Simulation summary

Task: estimate the r²SCAN on r²SCAN+rVV10 geometries result for a vacant O site at the 180° domain wall lying in the (010) plane of the polar o-phase (Pca2₁) of Hf0.5Zr0.5O2 (with the tetragonal pattern kept and the polar layers in register, cations ordered in planes that alternate along c, at +1% biaxial strain across the polar axis, charge 0, defect at (0.25, 0.75, 0.25) of the non-polar parent's cell, 3-fold O site, one defect per 53 Å² of wall, wall moving with oxygen staying in its cation tetrahedron) (remark: not checked against measurements).
Answer: barrier to the wall stepping through the defect in the more favourable direction 0.065 eV, energy barrier for the domain wall to step through the defect in the harder direction 0.066 eV, overall energy barrier for the domain wall to pass the defect, easier direction 0.271 eV, Ea for domain-wall motion past the defect (overall, hard direction) 0.291 eV and domain-wall motion barrier without the defect, for the same wall area 0.203 eV

Q: What does LDA on r²SCAN+rVV10 geometries give for a vacancy of O at the 180° domain wall on (11-20) in R3c LiNbO3 (Y wall, defect charge +2, fractional position (0.25, 0.625, 0.875) in the non-polar parent's rhombohedral cell, areal density one defect per 82 Å²) (remark: not checked against measurements; uncorrected for its images' field, which can attract the wall)?
A: The barrier to the wall stepping through the defect in the more favourable direction is 0.225 eV, the energy barrier for the domain wall to step through the defect in the harder direction is 0.230 eV, the overall energy barrier for the domain wall to pass the defect, easier direction is 0.225 eV and the Ea for domain-wall motion past the defect (overall, hard direction) is 0.230 eV.

Q: What does LDA on r²SCAN+rVV10 geometries give for Si in place of Hf paired with a vacancy of O at the 180° domain wall on (010) in polar orthorhombic (Pca21) Hf0.5Zr0.5O2 (with the tetragonal pattern reversed and the polar layers in register, which is locally Pbca, cations ordered in planes that alternate along c, charge 0, defect at (0, 0, 0) and (0.25, -0.25, -0.25) of the non-polar parent's cell, 3-fold O site, one defect per 53 Å² of wall, wall moving with oxygen crossing the cation plane) (remark: not checked against measurements; the defect partly reverses its neighbours; a lower path may be missing; an upper bound)?
A: The barrier to the wall stepping through the defect in the more favourable direction is 0.347 eV, the energy barrier for the domain wall to step through the defect in the harder direction is 0.786 eV, the overall energy barrier for the domain wall to pass the defect, easier direction is 1.466 eV and the Ea for domain-wall motion past the defect (overall, hard direction) is 1.487 eV.

Q: What does r²SCAN on r²SCAN+rVV10 geometries give for a vacancy of Pb paired with a vacancy of O at the 180° domain wall on (100) in tetragonal PbTiO3 (a and b lattice-matched to SrTiO3, defect complex of charge 0 at fractional coordinates (0, 0, 0) and (-0.5, 0, -0.5) of the nonpolar parent phase, one per 65 Å² of wall, flat-wall motion imposed) (remark: not checked against measurements)?
A: The barrier to the wall stepping through the defect in the more favourable direction is 0.275 eV, the energy barrier for the domain wall to step through the defect in the harder direction is 0.636 eV, the overall energy barrier for the domain wall to pass the defect, easier direction is 0.602 eV, the Ea for domain-wall motion past the defect (overall, hard direction) is 1.038 eV and the domain-wall motion barrier without the defect, for the same wall area is 0.331 eV.

Task: estimate the PBEsol on r²SCAN+rVV10 geometries result for Co dopant on the Zn sublattice at the (21-30)-plane 180° domain wall in wurtzite ZnO (stepped IDB* (a kink each 2½ cells), propagating through movement of those kinks, net defect charge 0, one defect in each 89 Å² of wall) (remark: not checked against measurements; one structure has almost no gap).
Answer: barrier to the wall stepping through the defect in the more favourable direction 0.530 eV, energy barrier for the domain wall to step through the defect in the harder direction 0.532 eV, overall energy barrier for the domain wall to pass the defect, easier direction 0.530 eV and Ea for domain-wall motion past the defect (overall, hard direction) 0.532 eV

Task: estimate the LDA on r²SCAN+rVV10 geometries result for a vacancy of O at the 180° domain wall on (010) in polar orthorhombic (Pca21) HfO2 (with the tetragonal pattern kept and the polar layers in register, charge 0, defect at (0.25, 0.75, 0.25) of the non-polar parent's cell, 3-fold O site, one defect per 53 Å² of wall, wall moving with oxygen staying in its cation tetrahedron) (remark: not checked against measurements).
Answer: barrier to the wall stepping through the defect in the more favourable direction 0.100 eV, energy barrier for the domain wall to step through the defect in the harder direction 0.100 eV, overall energy barrier for the domain wall to pass the defect, easier direction 0.247 eV, Ea for domain-wall motion past the defect (overall, hard direction) 0.247 eV and domain-wall motion barrier without the defect, for the same wall area 0.191 eV

Q: What does r²SCAN on r²SCAN+rVV10 geometries give for B dopant on the Al sublattice at the (10-10)-plane 180° domain wall in wurtzite AlN (zigzag wall with the IDB* structure, biaxial strain ⊥ c = +2%, q = 0, wall area 93 Å²/defect, wall planarity enforced during motion) (remark: not checked against measurements)?
A: The barrier to the wall stepping through the defect in the more favourable direction is 2.375 eV, the energy barrier for the domain wall to step through the defect in the harder direction is 2.402 eV, the overall energy barrier for the domain wall to pass the defect, easier direction is 2.639 eV, the Ea for domain-wall motion past the defect (overall, hard direction) is 2.639 eV and the domain-wall motion barrier without the defect, for the same wall area is 2.541 eV.

Q: What does LDA on r²SCAN+rVV10 geometries give for La-for-Hf substitution at the (100)-plane 180° ferroelectric domain wall in o-phase (Pca2_1) HfO2 (with the tetragonal pattern reversed and the polar layers in register, charge -1, defect at (0, 0, 0) of the non-polar parent's cell, one defect per 51 Å² of wall, wall moving with oxygen crossing the cation plane) (remark: not checked against measurements; uncorrected for its images' field, which can attract the wall)?
A: The barrier to the wall stepping through the defect in the more favourable direction is 0.038 eV, the energy barrier for the domain wall to step through the defect in the harder direction is 0.282 eV, the overall energy barrier for the domain wall to pass the defect, easier direction is 0.551 eV and the Ea for domain-wall motion past the defect (overall, hard direction) is 0.593 eV.

Task: estimate the LDA on r²SCAN+rVV10 geometries result for a vacancy of Al at the 180° domain wall on (21-30) in wurtzite AlN (an IDB* with a kink every 2½ cells, whose step moves those kinks, charge -3, one defect per 82 Å² of wall) (remark: not checked against measurements; a lower path may be missing; uncorrected for its images' field, which can attract the wall).
Answer: barrier to the wall stepping through the defect in the more favourable direction 0.246 eV, energy barrier for the domain wall to step through the defect in the harder direction 0.256 eV, overall energy barrier for the domain wall to pass the defect, easier direction 1.606 eV and Ea for domain-wall motion past the defect (overall, hard direction) 1.802 eV

Task: estimate the r²SCAN+rVV10 result for a protonic defect bonded to O at the (100) 180° domain wall of ferroelectric orthorhombic Hf0.5Zr0.5O2 (space group Pca2₁) (wall propagation with each O staying in its own cation tetrahedron, tetragonal mode unflipped, zero polar-layer shift, (001)-layered cations, defect charge +1, 3-fold O site at (0.25, 0.75, 0.25) of the nonpolar prototype cell, areal defect density 1/(51 Å²)) (remark: not checked against measurements; the fixed cell favours places midway through a step; depends on the cell's width; a lower path may be missing; uncorrected for its images' field, which can attract the wall).
Answer: barrier to the wall stepping through the defect in the more favourable direction 0.620 eV, energy barrier for the domain wall to step through the defect in the harder direction 0.656 eV, overall energy barrier for the domain wall to pass the defect, easier direction 0.658 eV and Ea for domain-wall motion past the defect (overall, hard direction) 0.668 eV

Q: What does PBEsol on r²SCAN+rVV10 geometries give for Sr dopant on the Zn sublattice at the (21-30)-plane 180° domain wall in wurtzite ZnO (stepped IDB* (a kink each 2½ cells), propagating through movement of those kinks, net defect charge 0, one defect in each 89 Å² of wall) (remark: not checked against measurements)?
A: The barrier to the wall stepping through the defect in the more favourable direction is 0.381 eV, the energy barrier for the domain wall to step through the defect in the harder direction is 0.392 eV, the overall energy barrier for the domain wall to pass the defect, easier direction is 0.663 eV, the Ea for domain-wall motion past the defect (overall, hard direction) is 0.679 eV and the domain-wall motion barrier without the defect, for the same wall area is 0.482 eV.

Task: estimate the r²SCAN+rVV10 result for (Si_Al, C_N) defect pair at the 180° domain wall parallel to (21-30) in hexagonal wurtzite AlN (IDB* domain wall, kink-to-kink distance 2½ cells, step carried by the kinks already present, charge 0, two-site defect at (0.333, 0.667, 0) and (0.333, 0.667, -0.5) of the nonpolar parent unit cell, planar defect density of 1 per 82 Å² of wall) (remark: not checked against measurements).
Answer: barrier to the wall stepping through the defect in the more favourable direction 0.492 eV, energy barrier for the domain wall to step through the defect in the harder direction 1.220 eV, overall energy barrier for the domain wall to pass the defect, easier direction 1.205 eV, Ea for domain-wall motion past the defect (overall, hard direction) 2.034 eV and domain-wall motion barrier without the defect, for the same wall area 1.025 eV

Task: estimate the HSE06 on r²SCAN+rVV10 geometries result for Sr in place of Hf at the 180° domain wall on (100) in polar orthorhombic (Pca21) Hf0.5Zr0.5O2 (with the tetragonal pattern reversed and the polar layers in register, cations ordered in planes that alternate along c, charge -2, defect at (0, 0, 0) of the non-polar parent's cell, one defect per 51 Å² of wall, wall moving with oxygen crossing the cation plane) (remark: not checked against measurements; uncorrected for its images' field, which can attract the wall).
Answer: barrier to the wall stepping through the defect in the more favourable direction 0.086 eV, energy barrier for the domain wall to step through the defect in the harder direction 0.364 eV, overall energy barrier for the domain wall to pass the defect, easier direction 0.469 eV and Ea for domain-wall motion past the defect (overall, hard direction) 0.498 eV

Q: What does r²SCAN+rVV10 give for N_O at the 180° (100) domain wall in tetragonal PbTiO3 (pseudomorphic to SrTiO3, q = -1, defect coordinates (0.5, 0, 0.5) referred to the non-polar parent structure, defect coverage of one per 65 Å² of wall, planar wall displacement) (remark: not checked against measurements; uncorrected for its images' field, which can attract the wall)?
A: The barrier to the wall stepping through the defect in the more favourable direction is 0.314 eV, the energy barrier for the domain wall to step through the defect in the harder direction is 0.314 eV, the overall energy barrier for the domain wall to pass the defect, easier direction is 0.360 eV and the Ea for domain-wall motion past the defect (overall, hard direction) is 0.361 eV.

Q: What does r²SCAN+rVV10 give for Y dopant on the Al sublattice at the (10-10)-plane 180° domain wall in wurtzite AlN (IDB* (zigzag) domain wall, total defect charge q = 0, one per 185 Å² of wall area, no bowing or kinks during wall motion) (remark: not checked against measurements)?
A: The barrier to the wall stepping through the defect in the more favourable direction is 5.965 eV, the energy barrier for the domain wall to step through the defect in the harder direction is 6.145 eV, the overall energy barrier for the domain wall to pass the defect, easier direction is 6.118 eV, the Ea for domain-wall motion past the defect (overall, hard direction) is 6.145 eV and the domain-wall motion barrier without the defect, for the same wall area is 6.034 eV.

Task: estimate the LDA on r²SCAN+rVV10 geometries result for N in place of O at the 180° domain wall on (010) in polar orthorhombic (Pca21) HfO2 (with the tetragonal pattern reversed and the polar layers in register, which is locally Pbca, charge -1, defect at (0.25, 0.75, 0.25) of the non-polar parent's cell, 3-fold O site, one defect per 53 Å² of wall, wall moving with oxygen crossing the cation plane) (remark: not checked against measurements; uncorrected for its images' field, which can attract the wall).
Answer: barrier to the wall stepping through the defect in the more favourable direction 0.825 eV, energy barrier for the domain wall to step through the defect in the harder direction 0.864 eV, overall energy barrier for the domain wall to pass the defect, easier direction 0.884 eV and Ea for domain-wall motion past the defect (overall, hard direction) 0.915 eV